A two-dimensional (2D) nanosheet of LuOBr was studied in HSE06, where its electron affinity equals 2.8 eV.

Within HSE06, Y₃CuAl₃Si₂ in P31m is found to have an average DOS within approximately ±0.4 eV of the Fermi level of 0.328 states/eV per atom.

Within r²SCAN+rVV10, a two-dimensional (2D) nanosheet of WReO₆ in Amm2 (2 layers) (remark: doubtful) is found to have a WF of 5.9 eV.

Ta substituting for Ti (site 2 of 2) in Ti4SnC2P in P-6m2 (1 in 16) was studied in PBEsol, where its average DOS within approximately ±0.4 eV of the Fermi level equals 0.370 states/eV per atom.

Within r²SCANh, In substituting for Mg in MgCd3Po4 in I-42m (1 in 4) (remark: doubtful) is found to have a net μ_spin per cell of 1 μB.

Na₂ThAg₂Se₄ in C2/m was studied in r2SCAN, where its formation energy equals -1.2 eV atom⁻¹.

Within PBEsol, the (11-20) facet of SnTe₂ in P-3m1 (10.7 Å film) is found to have an avg. NN distance r_NN of 2.951 Å, a slab thickness between the outermost nuclei of 8.481 Å and a closest atom–atom distance of 2.913 Å.

MgCdZnS₃ in Imm2 was studied in TASK, where its theoretical electronic band gap equals 3.6 eV.